First-principles data

Formula  Space group  Case  Functional  Remark  Result
Ti2O3 (dititanium trioxide)  No. 71  Zr incorporated on the Ti sublattice, dopant: Zr, 25%  LDA  -  D(E) averaged from about 0.4 eV below to about 0.4 eV above EF 0.534 states/eV per atom
TiMo3Se3Te5  No. 1  neutral vacant Te site (site 1 of 5), 24-atom supercell  rVV10  doubtful: it relaxed to a cell whose proportions differ from the given one's by over 8%  D(E) averaged from about 0.4 eV below to about 0.4 eV above EF 0.579 states/eV per atom
Sc4CSe3  No. 65  Mo incorporated on the Sc sublattice (12-fold site), on 1 of 16 sublattice sites  r²SCAN+D3(BJ)-ATM  -  D(E) averaged from about 0.4 eV below to about 0.4 eV above EF 0.354 states/eV per atom
intermetallic PtZn3  No. 139  Ag incorporated on the Pt sublattice, on 1 of 9 sublattice sites  HSE06  -  D(E) averaged from about 0.4 eV below to about 0.4 eV above EF 0.176 states/eV per atom
intermetallic Ti3Pd5  No. 123  Y incorporated on the Pd sublattice (next to 5 Pd and 5 Ti), on 1 of 20 sublattice sites  PBEsol  -  D(E) averaged from about 0.4 eV below to about 0.4 eV above EF 0.829 states/eV per atom
intermetallic Hf3ZrRh2  No. 123  neutral vacant Hf site (13-fold site), 24-atom supercell  r²SCAN  -  D(E) averaged from about 0.4 eV below to about 0.4 eV above EF 0.794 states/eV per atom
intermetallic Ru3CoAl4  No. 123  Ga incorporated on the Co sublattice, on 1 of 4 sublattice sites  PBEsol  -  D(E) averaged from about 0.4 eV below to about 0.4 eV above EF 0.643 states/eV per atom
intermetallic Ni3Fe  No. 8  neutral O interstitial defect, 32-atom supercell  r²SCAN+rVV10  -  D(E) averaged from about 0.4 eV below to about 0.4 eV above EF 0.853 states/eV per atom; spin polarization P close to the Fermi level -66.35 %; net magnetic moment of the simulation cell (spin only) 40.89 μB; highest spin magnetic moment among all atomic sites 3.072 μB
intermetallic Mg2Cu3Ga  No. 194  Sn incorporated on the Ga sublattice, dopant: Sn, 16.7%  HSE06  -  D(E) averaged from about 0.4 eV below to about 0.4 eV above EF 0.218 states/eV per atom
intermetallic HfPtAl  No. 190  Au incorporated on the Pt sublattice (9-fold site), on 1 of 12 sublattice sites  rVV10  -  D(E) averaged from about 0.4 eV below to about 0.4 eV above EF 0.402 states/eV per atom
intermetallic Ca2PtPd3Al4  No. 115  neutral Pt antisite on the Pd site (5-fold site), 30-atom supercell  r²SCAN  -  D(E) averaged from about 0.4 eV below to about 0.4 eV above EF 0.452 states/eV per atom
intermetallic Sc5Sn3  No. 193  -  OFR2  -  D(E) averaged from about 0.4 eV below to about 0.4 eV above EF 0.717 states/eV per atom
intermetallic Y3Pt2Ni  No. 11  Ca incorporated on the Y sublattice (next to 1 Ni and 6 Pt), on 1 of 12 sublattice sites  PBEsol  -  D(E) averaged from about 0.4 eV below to about 0.4 eV above EF 0.621 states/eV per atom
SnGe (tin germanide)  No. 8  neutral vacant Ge site (next to 2 Ge and 2 Sn), 36-atom supercell  r²SCAN  -  D(E) averaged from about 0.4 eV below to about 0.4 eV above EF 0.218 states/eV per atom
intermetallic CaIr2Sn2  No. 129  -  r²SCAN+SOC  -  D(E) averaged from about 0.4 eV below to about 0.4 eV above EF 0.450 states/eV per atom
hexagonal close-packed elemental ruthenium  -  substitutional Ta, on 1 of 36 sublattice sites  HSE06  -  D(E) averaged from about 0.4 eV below to about 0.4 eV above EF 0.622 states/eV per atom
intermetallic HfNi3Zn2  No. 164  Cu incorporated on the Zn sublattice (next to 3 Hf, 8 Ni and 3 Zn), on 1 of 12 sublattice sites  LDA  -  D(E) averaged from about 0.4 eV below to about 0.4 eV above EF 0.606 states/eV per atom
Ge3Si4C3  No. 8  neutral native Si interstitial, 30-atom supercell  SOGGA  -  D(E) averaged from about 0.4 eV below to about 0.4 eV above EF 0.118 states/eV per atom
UNI  No. 129  -  r²SCAN  doubtful  D(E) averaged from about 0.4 eV below to about 0.4 eV above EF 0.626 states/eV per atom; spin polarization P close to the Fermi level 99.85 %
BaLaVO4 (barium lanthanum vanadium oxide)  No. 63  -  r²SCAN  -  D(E) averaged from about 0.4 eV below to about 0.4 eV above EF 0.245 states/eV per atom; spin polarization P close to the Fermi level 98.80 %; highest spin magnetic moment among all atomic sites 1.551 μB
intermetallic IrPt3  No. 221  Rh incorporated on the Ir sublattice, on 1 of 8 sublattice sites  LDA  -  D(E) averaged from about 0.4 eV below to about 0.4 eV above EF 1.451 states/eV per atom
Hf3AuN (hafnium gold nitride)  No. 221  -  HSE06  -  D(E) averaged from about 0.4 eV below to about 0.4 eV above EF 0.390 states/eV per atom
CoAu3Al6  P3m1  Cd substituting for Au (next to 7 Al), 1 in 12  HSE12s  -  D(E) averaged from about 0.4 eV below to about 0.4 eV above EF 0.185 states/eV per atom
intermetallic Cr2Ir9Ni  No. 123  neutral vacant Ir site (site 1 of 4), 48-atom supercell  PBEsol  -  D(E) averaged from about 0.4 eV below to about 0.4 eV above EF 0.964 states/eV per atom; spin polarization P close to the Fermi level 10.95 %; net magnetic moment of the simulation cell (spin only) 3.877 μB; highest spin magnetic moment among all atomic sites 0.997 μB